First-principles data

Nd(NH2SO3)3·2H2O (P-1, triclinic), (010) surface plane by r2SCAN+D4 => E_surf 0.23 J/m²